First-principles data

Calculations on the prereaction complex for gas-phase formation of RuH(CH2CHCH2)2(NH2) from Ru(CH2CHCH2)2 and NH3 by oxidative addition (OA) (singlet state) with ωB97X-D3(BJ) yield a N-H bond length (bond that breaks during the reaction) of 1.02 Å, a Mayer bond order of the N–H bond broken in the reaction of 0.97, a d(Ru–N) for the bond formed by the reaction of 2.20 Å, a Mayer bond order of the Ru–N bond formed in the reaction of 0.32, a d(Ru–H) for the bond formed by the reaction of 2.68 Å and a Mayer bond order of the Ru–H bond formed in the reaction of 0.00.